Computed values

[DD-r2SCAN] Si, interstitial oxygen complexed with substitutional sulfur, in its lowest form at each charge: charge-state transition level (+2/+1) referenced to the VBM = 0.37 eV, pressure coefficient of the (+2/+1) transition level relative to the valence band maximum = 14 meV/GPa, d[EC − ε(+2/+1)]/dP = -31 meV/GPa
[r2SCAN] α-cristobalite SiO2(101) with 4.9 F per nm², then modified (O replaced by 2 F: 3.7 per nm²), recoil ejection of SiF3 from the surface, kick along the outward normal to the group SiF3 as a whole, which has 1 Si-O bond to the surface and whose Si lies 1.02 Å below the highest atom, 1.63 nm² cell at 0 K: d(Si–O) for the bond to the surface before the kick = 1.60 Å, ⟨d(Si-F)⟩ within the group before the kick = 1.57 Å, Q_Bader(group) before recoil = 0.81 e, q_Bader of the kicked Si (before the kick) = 3.27 e, avg. Bader charge (bonded O neighbors, pre-kick) = -1.61 e
[PBEsol at r2SCAN's lattice] hexagonal La2O3 in P-3m1, #164, silicon atom occupying a lanthanum lattice site complexed with a nitrogen atom occupying an oxygen lattice site, charge +2, at a 4-fold site of O, C1 symmetry: mean separation of the defect's silicon atom from 3 neighbouring oxygen atoms = 1.678 Å, N-O bond distance at the defect site = 1.506 Å
[PBE0-D3(BJ)//ωB97X-D3(BJ)] gas-phase dissociation Pt(OH)(Me-amd) → Pt(Me-amd) + OH, Me-amd: N,N'-dimethylacetamidinato (remark: not checked against measurements): bond strength (BDE, 0 K) = 4.15 eV
[RPBE//rev-vdW-DF2] reaction MoH2Cp2* → MoH2(Cp)* + (Cp)* on Mo(110) precovered with 10.3 CO per nm², 1.75 nm² cell (remark: the saddle has no imaginary mode on a rigid slab; any barrier to entering the layer is left out): transition-state energy referenced to the vapour-phase reactant = 2.88 eV
[rev-vdW-DF2] clean Cu(100) single-crystal surface, ordered monolayer of the carboxylic acid C7HF5O2 (R-COOH → RCOO* + ½ H2, R = pentafluorophenyl), 2.63 molecules per nm², 1 per cell (remark: this kind of calculation missed its lab check; such tilts were far too large): chain tilt with respect to the substrate normal = 56 °
[RPBE//rev-vdW-DF2] reaction TiCpCl3* → Ti(cyclo[CCHCHCHCH])Cl3* + H* on Si/Ti-terminated C54-TiSi2(131) (axes a < b < c) (remark: the barrier may be too low, as DFT didn't follow the whole path; a much lower path may exist; it probably has a faster way to split): forward activation barrier from the adsorbed reactant = 1.37 eV, transition-state energy referenced to the vapour-phase reactant = 0.43 eV
[ωB97M-V/SMD//B3LYP-D4] the aqueous cleavage of the Si-F bond of Si(SiH3)3-F (a cluster model of silicon after a halogen's etch) by water, 6 further explicit waters, in pure water, associative path (remark: this method missed its lab check; the change with temperature is unreliable; rough, as its top isn't a saddle): log10 k (Eyring, per bond, k in s⁻¹, 80 °C, pure water) = 2.9, log10 k (Eyring, per bond, k in s⁻¹, 160 °C, pure water) = 2.9